[LDA] MgC2 (P42/mnm), Se substituting for C, 1 in 32: total spin moment per cell = 2 μB, maximum site-projected spin moment = 0.543 μB
[r2SCAN] Ta2Nb4C3N3 (P-3m1), neutral vacant Nb site (VNb) (site 1 of 2), 48 atoms per supercell: density of states within about 0.4 eV of the Fermi energy = 0.288 states/eV per atom
[SOGGA] ferroelectric LiNbO3 (R3c), Gd substituting for Nb, 1 in 8: total spin moment per cell = 5 μB, maximum site-projected spin moment = 6.522 μB
[PBEsol] PdNi2B (Cmcm): density of states within about 0.2 eV of the Fermi energy = 0.639 states/eV per atom
[HSE06] Ca2Y3S6 (C2/m), N at the S position (NS) (site 2 of 2), substitution level 1/18: substitutional energy = 1.66 eV
[WC] Sc5Ge3 (P63/mcm): density of states within about 0.4 eV of the Fermi energy = 0.677 states/eV per atom
[HISS] ZrCuGa (P-6m2), (11-20) surface plane, thickness t = 4.1 Å (remark: doubtful: it includes the strain energy of another functional's geometry): surface energy per unit area = 1.91 J m-2
[PBEsol] Mg2Zn2SnSiO8 (C2/m): volume per atom = 10.8 Å³/atom
[HSE06] SnSi2 (P2/m): calculated maximum gap around the Fermi energy = 0.484 eV, calculated HOMO-LUMO energy gap ΔE_HL = 0.484 eV
[BEEF-vdW] NbW2MoCo8 (P-4m2), neutral vacant Co site (VCo) (site 1 of 2), 24-atom cell, chemical potentials of the pure elements (remark: doubtful: it includes the strain energy of another functional's geometry): energy of formation = 1.70 eV
[HSE06+D3(BJ)] Ga4SeS3 (P-6m2): calculated maximum gap around the Fermi energy = 2.192 eV, calculated HOMO-LUMO energy gap ΔE_HL = 2.192 eV
[r²SCAN+rVV10] Ca4Al5NiO13 (P1), pair in the far arrangement (remark: doubtful: the cell, or its vacuum, may be too small for this result): E_int of the pair (< 0 for attraction) = -0.008 eV